[r2SCAN+U+rVV10] Cs6ZnFeO5 (Cm): Neel temperature = 0.75 K, mean field temperature = 1.8 K, Curie Weiss temperature = -1.8 K, magnon bandwidth = 0.23 meV, fastest magnon speed = 0.19 km/s
[r2SCAN+rVV10] RbHoS2 (R-3m): electron effective mass = 0.53 m_e
[r2SCAN] Ta3Mo (P21/m): elastic constant (C46) = 8.8 GPa
[HSE06] Sr3Ti2VO9 (C2/m): theoretical least direct gap = 2.16 eV
[HSE06] Ag2ScInSe4 (I-4): theoretical band gap = 2.17 eV
[HSE06] Na2BaNpF8 (I-4m2): theoretical band gap = 4.13 eV
[HSE06] Rh2O3(II)-type Fe2O3 (Pbcn): theoretical band gap = 3.08 eV [lab value: Fe2O3 (α): band gap 2.1 eV (approximate, n-type)]
[r2SCAN] Sr3Cu2Al2 (Pbcm): mean Bader basin volume (Sr) = 22.0 Å³, mean Bader basin volume (Cu) = 27.0 Å³, mean Bader basin volume (Al) = 32.0 Å³
[r2SCAN+U] Cu2MnO4 (Fdd2): field gradient Vzz (Mn) = 8.35 ×10²¹ V/m², field gradient's asymmetry (Mn) = 0.02, quadrupole coupling size (Mn) = 66.7 MHz, highest NQR line (Mn) = 20.0 MHz
[r2SCAN] SrGaSi (P-6m2): wavelength (dip in reflectance) = 630 nm, reflectance (dip in reflectance) = 30 %
[r2SCAN] YAu9Zn3 (C2/m): electrons per atom (filled shells, Y 4d) = 2.1, band centre from the Fermi level (filled shells, Y 4d) = -3.22 eV, electrons per atom (filled shells, Au 5d) = 9.8, band centre from the Fermi level (filled shells, Au 5d) = -4.72 eV, electrons per atom (filled shells, Zn 3d) = 10, band centre from the Fermi level (filled shells, Zn 3d) = -7.83 eV
[r2SCAN] LaYGa (Pnma): site moments (La) = 0.28 μB, site moments (Y) = 0.16 μB, site moments (Ga) = -0.08 μB
[r2SCAN+rVV10] AgSn3Cl7 (P21): mean Bader basin volume (Ag) = 19.6 Å³, mean Bader basin volume (Sn) = 26.0 Å³, mean Bader basin volume (Cl) = 30.2 Å³
[r2SCAN] SrCuZn3 (Cmcm): nearest neighbours (Cu–Zn) = 2.48 Å, nearest neighbours (Sr–Cu) = 3.28 Å
[HSE06] CaCrO4 (Cmcm): theoretical least direct gap = 3.68 eV, theoretical band gap with spin-orbit coupling = 3.68 eV
[r2SCAN] LaYMg17 (R3m): elastic constant (C11) = 84.5 GPa, elastic constant (C12) = 22.2 GPa, elastic constant (C13) = 16.6 GPa, elastic constant (C33) = 86.2 GPa, elastic constant (C44) = 29.9 GPa, elastic constant (C14) = -2.2 GPa
[r2SCAN+U shifted to the HSE06 gap] MnFe(PO4)2 (P21/m): theoretical onset above band gap = 0.00 eV, onset of direct absorption at 10 per μm = 3.74 eV, direct absorption at 589 nm = 0.00 per μm, efficiency of an ideal solar cell 0.5 μm thick by direct absorption = 8.2 %
[r2SCAN] Zr3AgGa3 (C2/m): width of hyperbolic range = 0.00 eV, mean interband ε2 from 800 to 2500 nm = 34
[r2SCAN] Ba2GaGe (P21/m): largest spin moment within a sphere = 0.12 μB
[r2SCAN+rVV10] Pd4Te3Br4 (P-1): hole mass (at 16° from [101]) = 1.9 m_e, hole mass (at 16° from [10−1]) = 4.8 m_e, hole mass (at 5° from b) = 9.0 m_e
[r2SCAN+rVV10] Rb2K2ZnSb2 (R-3m): volume = 43.8 Å³/atom
[r2SCAN+rVV10] Ra3P4 (Fdd2): energy above hull = 0.0 meV/atom, cohesive energy = 3.78 eV/atom, density = 5.91 g/cm³, formation energy with spin-orbit coupling = -1.042 eV/atom
[r2SCAN] Rb2Li2HfS4 (C2/m): cohesive energy with spin-orbit coupling = 4.14 eV/atom
[HSE06] CsLiOs2O8 (C2/m): theoretical least direct gap = 1.76 eV